First-principles data

Formula	Symmetry	Case	Theory	Remark	Result
Cs2SrMg2S4	No. 12	(001) biaxial strain, ε = +1.6%	r²SCAN	-	frequency of the lowest Γ-point optical mode (negative values denote imaginary frequencies) 37.22 cm-1
CdGaSbS	No. 160	(11-20) biaxial strain, ε = -1.6%	GGA-PBEsol	-	volume 26.0 Å^3/atom
CuSiP2	No. 122	-	r²SCAN	-	E_f -0.18 eV per atom
CsRbH2I4	I422	-	GGA-PBEsol	-	computed E_g (direct) 3.826 eV
CaMgLaWO6	No. 8	-	r²SCAN	-	E_f -2.80 eV per atom
PbBrI	No. 166	-	DFT-LDA	-	computed band gap E_g 1.77 eV
Mg2Hg4Se5S	Cm	-	r²SCAN	-	conduction-band effective mass 0.09 m_0
LaPtGe3	No. 107	-	PET-OMat-S (machine-learned potential)	-	volume 20.6 Å^3/atom
Mg2ZnN2	I4/mmm	-1.2% biaxial strain in the (100) plane	GGA-PBEsol	-	E_strained − E_unstrained 4.221 meV/atom; average in-plane normal stress (+ tensile, − compressive) -4.306 GPa
InGaB2As4	No. 38	-	r²SCAN	-	E_f 0.02 eV per atom
PtNi3Ge2Si2	No. 38	-	DFT-LDA	doubtful: it includes the strain energy of another functional's geometry	E_f -0.36 eV per atom
TaFeIrZn	No. 216	-	HSE	doubtful	computed band gap E_g 1.15 eV
ZrRu2Zn	No. 123	-	SevenNet-0 (machine-learned potential)	-	frequency of the lowest Γ-point optical mode (negative values denote imaginary frequencies) 67.01 cm-1
In4Al3Sb3As4	No. 160	-	MS1	doubtful: it includes the strain energy of another functional's geometry	E_f -0.26 eV per atom
ScBiS3	No. 161	uniaxially strained by +1.6% along [1-100]	PET-OMAD-S (machine-learned potential)	-	E_strained − E_unstrained 1.037 meV/atom; uniaxial stress (+ tensile, − compressive) 0.919 GPa
RbKI2O6	No. 6	-	r²SCAN	-	conduction-band effective mass 0.49 m_0
LiAgGa2Te4	No. 82	-	GGA-PBEsol	-	directionally averaged hole effective mass (harmonic mean) 0.247 m_0; arithmetic mean of the Voigt and Reuss shear moduli 14.99 GPa; VRH-averaged elastic modulus E 39.74 GPa; frequency of the highest optical mode at Γ in the computed cell 327.1 cm-1; excess enthalpy over a mechanical mixture of I-42d LiGaTe2 and I-42d AgGaTe2 -0.302 meV/atom; Poisson's ratio ν_H in the Hill approximation 0.326
Zr2RuCo3	No. 166	-	MACE-MPA-0 (machine-learned potential)	-	arithmetic mean of the Voigt and Reuss shear moduli 49.31 GPa; VRH-averaged elastic modulus E 135.0 GPa; elastic tensor component C11 239.7 GPa; elastic tensor component C12 140.5 GPa; elastic tensor component C13 136.8 GPa; elastic tensor component C33 240.4 GPa
Zr2GaSb3	No. 115	-	r²SCAN	-	(ρλ)_c 100.4 10⁻¹⁶ Ω m²
HfMoCo4	No. 216	-	r2SCAN+rVV10	-	volume 12.3 Å^3/atom
V2NiCu	No. 123	-	vdW-DF-cx	-	N(E) within ~0.2 eV of E_F 0.977 states/eV per atom; mean carrier speed at the Fermi energy 3.351 10⁵ m/s
Au2Sn	No. 129	-	SCAN+rVV10	-	E_f -0.09 eV per atom
La6As3P	No. 8	uniaxially strained by +1.5% along [100]	rev-vdW-DF2	-	volume 33.3 Å^3/atom
Ca2PdAu	No. 225	(110) biaxial strain, ε = +0.5%	GGA-PBEsol	-	frequency of the lowest Γ-point optical mode (negative values denote imaginary frequencies) 53.03 cm-1
MgScIrSn	No. 216	-	GGA-PBEsol	-	bulk modulus K 129 GPa
Ca2BeN2	No. 139	-	revTPSS	-	volume 14.6 Å^3/atom
MgZn2S3	No. 156	in the MgCd2S3 lattice	PET-OMAD-S (machine-learned potential)	without LO-TO splitting	highest phonon wavenumber at q = 0 (without LO–TO splitting) 329 cm-1
ZrAg2Au	No. 139	-	EAM (force field)	doubtful: it relaxed to a cell whose proportions differ from the given one's by over 8%	frequency of the lowest Γ-point optical mode (negative values denote imaginary frequencies) 83.40 cm-1
Sr6Ca2N4Se	No. 160	(0001) biaxial strain, ε = +0.8%	GGA-PBEsol	-	E_strained − E_unstrained 0.774 meV/atom; average in-plane normal stress (+ tensile, − compressive) 0.589 GPa
Pb4CdS4Se	No. 160	-	SevenNet-l3i5 (machine-learned potential)	-	frequency of the lowest Γ-point optical mode (negative values denote imaginary frequencies) 26.28 cm-1
YAl2GaN4	No. 25	-	r2SCAN+D3(BJ)	-	computed E_g (direct) 2.961 eV
Ca2InGaN2	No. 99	at 6 gigapascals	r²SCAN	without LO-TO splitting	highest phonon wavenumber at q = 0 (without LO–TO splitting) 734 cm-1